Calculated properties

We ran DD-RSH-CAM with spin-orbit coupling on CdGeN₂ [I4̄2d] and found that its theoretical band gap is 2.43 eV.

When TlAu3Se2 [P-3m1] is calculated with HSE06, the net magnetic moment is 0.00 μB per atom.

When orthorhombic CoTe₂ is calculated with r²SCAN, the formation energy is -0.17 eV per atom. When it is measured, the formation enthalpy is -19.5 kcal/mol (measured at 603-723 K, corrected to 298 K with estimated heat capacity change, emf cell).

We ran HSEsol on Sr2NF [Fd-3m] and found that its formation energy is -1.96 eV per atom.

We ran r²SCAN on KCu₂O₄ [Fmmm] and found that its formation energy is -0.77 eV per atom.

When K₂Fe₅S₆ [F222] is calculated with r²SCAN, the formation energy is -0.83 eV per atom.

When double perovskite Sr₂LuTaO₆ is calculated with HSE06, the volume is 13.8 Å³ per atom.

We ran HSE06 on tetragonal double perovskite Ba₂HoTaO₆ and found that its density is 7.97 g/cm³ and its energy above competing phases is -67 meV/atom.